Computed values

[HSE06+D3(BJ)//r2SCAN+rVV10] cluster of 2 indium atoms on a (0001)-oriented 4H-SiC substrate passivated with one H per uppermost Si atom, lowest form found, unreacted with the surface (remark: the same calculation in r2SCAN+rVV10 missed its lab check): binding energy per atom against isolated adatoms (positive if bound) = 0.57 eV, energy to detach one atom as an isolated adatom = 1.14 eV, binding energy per atom against free atoms (positive if bound) = 1.13 eV
[r2SCAN+rVV10 on r2SCAN geometries] an extra Sn atom in amorphous Si4O5N2, Fermi level at mid-gap (remark: not checked against measurements; a learned potential made the glass; no lower charge was tried): most stable charge state = 0.00 e
[ωB97X-D3(BJ)] gas-phase conversion of Rh(CH2CHCH2)3 to Rh(CH2CHCH2)2(PH2) via protonolysis by PH3 with release of CH3CHCH2: reaction entropy at 298 K and 1 bar = 42.6 J/(mol K), zero-point contribution to the reaction enthalpy = 4.8 kJ/mol
[PBEsol ΔSCF on r2SCAN geometries] wurtzite AlN (P63mc), Be on Al's site, charge -1, atom: Al with 4 N at 1.86 to 1.93 Å, 3.0 Å from the defect (remark: such values missed their lab check, which had only other elements): core-level Al 2p binding-energy shift (relative to the perfect crystal) = -0.57 eV
[HSE06 hybrid DFT] N on O's site in amorphous In-Ga-Zn oxide (In:Ga:Zn = 2:1:3), at an O site originally bonded to Ga at 1.86 Å, Zn at 1.95 Å, Ga at 1.95 Å (remark: a learned potential made the glass; not checked against measurements, and a related check on crystals missed; a single hole may be bound too weakly; one site in one model): effective correlation energy U = -1.06 eV
[rev-vdW-DF2] α-cristobalite SiO2(101) with a single-silanol density of 4.9 nm⁻², band of the Si-O stretch of OH bonded to Si (one mode per cell) at the reacting site after the step O-SiMe3* + InMe3 → O-InMe2* + SiMe4 (earlier: SiMe3(NMe2) binds at O-H and loses NMe2 as HNMe2), 1.6 nm² cell (remark: such values missed their lab check in r2SCAN+rVV10; the product may have lower forms): harmonic wavenumber = 896 cm-1
[HSE06 hybrid DFT] diamond cubic Si (Fd-3m), Al on Si's site next to Pt on Si's site, net spin 0 μB at charge +1 and 1 μB at charge 0 (remark: such values missed their lab check): relaxation energy (charge +1, from the geometry of charge 0) = 0.14 eV, Huang Rhys factor (charge +1, from the geometry of charge 0) = 10, effective phonon energy (charge +1, along the +1/0 configuration coordinate) = 13 meV, relaxation energy (charge 0, from the geometry of charge +1) = 0.15 eV, Huang Rhys factor (charge 0, from the geometry of charge +1) = 11, effective phonon energy (charge 0, along the +1/0 configuration coordinate) = 13 meV
[G0W0@ωB97X-D3(BJ)//ωB97X-D3(BJ)] gaseous Mo(NtBu)2F2, name: bis(tert-butylimido)difluoromolybdenum (remark: not checked against measurements): binding energy of occupied level 19 (counted from the highest, with levels of like energy grouped) = 16.0 eV, binding energy of occupied level 20 (counted from the highest, with levels of like energy grouped) = 18.1 eV, binding energy of occupied level 21 (counted from the highest, with levels of like energy grouped) = 22.6 eV, binding energy of occupied level 22 (counted from the highest, with levels of like energy grouped) = 23.2 eV, binding energy of occupied level 23 (counted from the highest, with levels of like energy grouped) = 27.0 eV, binding energy of occupied level 24 (counted from the highest, with levels of like energy grouped) = 34.8 eV
[harmonic transition-state theory on rev-vdW-DF2] Ru(acac)3* → Ru(CH3C(O)CHC(CH2)O)(acac)2* + H* step on ruthenium (0001) bearing 5.7 adsorbed NH per nm², 1.59 nm² cell, acac: acetylacetonate (remark: this method missed its lab check on clean surfaces' barriers; may be too fast, as any rise to the separated fragments isn't counted): log10 of the forward rate constant in s⁻¹ (200 °C) = 11.7, log10 of the forward rate constant in s⁻¹ (300 °C) = 11.8, log10 of the forward rate constant in s⁻¹ (400 °C) = 11.9
[HSE06 hybrid DFT] quartz-type GeO2, Al_Ge–H_i complex, charge +1, spin 1/2, about C1 symmetry, nucleus: Ge with 4 O at 1.73 to 1.74 Å, 3.56 Å from the atom with the most spin (remark: HSE06, which gave the structure, may spread the hole too far; the isotropic part lacks core polarization): principal ⁷³Ge hyperfine value (smallest in size) = 0.93 MHz, principal ⁷³Ge hyperfine value (middle in size) = 1.07 MHz, principal ⁷³Ge hyperfine value (largest in size) = 1.11 MHz
[ωB97X-D3(BJ)] gaseous BMe2(dmp), name: (3-dimethylaminopropyl)dimethylborane: zero-point energy = 6.832 eV
[binary-encounter-Bethe (BEB) theory on G0W0 levels//ωB97X-D3(BJ)] gaseous Hacac, name: acetylacetone (enol) (remark: not checked against measurements): electron-impact ionization rate coefficient (Maxwellian electrons, kT = 2 eV) = 3.1e-16 m³/s, electron-impact ionization rate coefficient (Maxwellian electrons, kT = 3 eV) = 2.5e-15 m³/s, electron-impact ionization rate coefficient (Maxwellian electrons, kT = 5 eV) = 1.7e-14 m³/s, electron-impact ionization rate coefficient (Maxwellian electrons, kT = 10 eV) = 9.7e-14 m³/s
[HSE06 hybrid DFT] zircon-type ZrSiO4, Y_Zr–V_O complex, charge 0, spin 1/2, about Cs symmetry, nucleus: Si with 3 O at 1.61 to 1.62 Å, with the most spin (remark: this charge is never the stable one; the isotropic part lacks core polarization): principal ²⁹Si hyperfine value (smallest in size) = -493 MHz, principal ²⁹Si hyperfine value (middle in size) = -494 MHz, principal ²⁹Si hyperfine value (largest in size) = -623 MHz
[HSE06 hybrid DFT] HfSiO4 (I41/amd), Si on Hf's site next to a vacancy of Hf, in its lowest form at each charge (remark: not checked against measurements): relaxation volume (charge 0) = 6.0 Å³
[DD-r2SCAN] α-GaN, F_N–S_N complex, net spin 1 μB at charge +2 and 0 μB at charge +1 (remark: one charge is never the lowest (negative U); the pair isn't bound at some charges; from an extrapolated curve; such barriers missed their lab check, and real ones can be far lower): classical capture barrier from the configuration-coordinate curves (electron capture at charge +2) = 0.19 eV
[PBEsol on r2SCAN geometries] MoN (Pnma), point defect Bi_Mo (remark: not checked against measurements; the perfect host can distort, which makes this less sure): solution energy (against bulk Bi and bulk Mo) = 5.95 eV
[PBEsol on HSE06 geometries] beta-Si3N4 (P6_3/m), point defect Ir_i, charge -2, spin 1/2, about C3h symmetry, nucleus: Si with 4 N at 1.73 to 1.75 Å, 3.09 Å from the atom with the most spin, mean of 6 alike (remark: this charge is never the stable one): net spin on the atom (in its Voronoi cell) = 0.002 electrons
[r2SCAN meta-GGA] amorphous Ga-Zn oxide (Ga:Zn = 1:1), O atom (bonded to 1 Ga and 3 Zn; 3.70 Å from the defect) at interstitial H (charge +1; as a hydroxyl; nearest metals Ga at 2.3 Å, Zn at 2.4 Å, Zn at 2.5 Å, Ga at 2.7 Å and Ga at 2.8 Å) (remark: such values missed their lab check; a learned potential made the glass): quadrupole coupling C_Q of ¹⁷O = 1.14 MHz, field-gradient asymmetry η = 0.89
[PBEsol on HSE06 geometries] HfZrO4 (Pc), F on O's site next to W on Hf's site, polar orthorhombic phase, Hf and Zr in alternate (001) planes, charge 0, spin 3/2, on the O site with 2 Hf and 1 Zr at a mean 2.11 Å, about C1 symmetry, nucleus: O with 2 Zr at 2.01 to 2.14 Å and 1 W at 2.06 Å, 2.06 Å from the atom with the most spin: isotropic ¹⁷O hyperfine coupling a = -0.94 MHz, axial ¹⁷O hyperfine coupling b (A∥ = a + 2b) = 1.95 MHz, net spin on the atom (in its Voronoi cell) = 0.120 electrons
[DD-PBE0 on HSE06 geometries] ZB InP, point defect Ga_P, charge -1, spin 1/2, about C1 symmetry, nucleus: In with 3 P at 2.55 to 2.58 Å and 1 Ga at 2.68 Å, 2.68 Å from the atom with the most spin: net spin on the atom (in its Voronoi cell) = 0.193 electrons
[HSE06 hybrid DFT] an As vacancy with added H near the interface of Al2O3 on cation-terminated In0.5Ga0.5As(001), 7.9 Å into the In0.5Ga0.5As from interface 1, the upper cation-terminated (001) face of In0.5Ga0.5As against Al2O3 (remark: one site in one model; this method missed its lab check): transition level above valence band of In0.5Ga0.5As (+2/0) = 0.13 eV
[DFT-LDA] tetragonal (P42/nmc) Hf0.5Zr0.5O2 with Al on 6.25% of the cation sites and F on 3.12% of the anion sites, stress-free, one quasi-random Hf15Zr15Al2O62F2 cell (remark: not checked against measurements): shortest edge of the pseudocubic cell = 5.005 Å, middle edge of the pseudocubic cell = 5.009 Å, longest edge of the pseudocubic cell = 5.120 Å
[r2SCAN with HSE06 band edges] InAl3P4 (P-43m), point defect Fe_Al, an ordered alloy, in the growth that favours it most, with chemical potentials relative to the elements of -0.14 eV for Fe and -0.74 eV for Al (remark: not converged with the cell's size; not checked against measurements): formation energy with Fermi level at valence band top (charge +1) = 1.40 eV
[RPBE on rescaled r2SCAN geometries] Pt (Fm-3m), P at a vacancy trap site, vacancies in equilibrium, under 1 bar each of PH3 and H2, if no compound forms (remark: not checked against measurements; run without spin, though r2SCAN would give the crystal moments; beyond the dilute limit, so only a formal value): log10 of the solubility in P atoms per host atom (100 °C) = 1.6, log10 of the solubility in P atoms per host atom (400 °C) = 1.8, log10 of the solubility in P atoms per host atom (800 °C) = 2.1